Calculated properties

[DFT-HSE06] AlNbO4 (space group Cmmm), -1% (100) biaxial strain: lattice constant a = 6.370 Å, lattice constant b = 6.425 Å, lattice constant c = 2.947 Å, density = 5.064 g/cm³, mean distance to the nearest neighbour = 1.924 Å, shortest distance from Al to its first shell of neighbours = 1.916 Å
[DFT (LDA)] HgMg5S3Se3 (space group P3m1): energy of formation = -1.17 eV/atom
[DFT (LDA)] SnGeSb2S5 (space group R3m) (remark: doubtful: the gap is so narrow that the bands may be crossed or inverted): theoretical smallest direct gap = 0.139 eV
[DFT (LDA)] Ga4P2AsSb (space group P-4m2): energy of formation = -0.26 eV/atom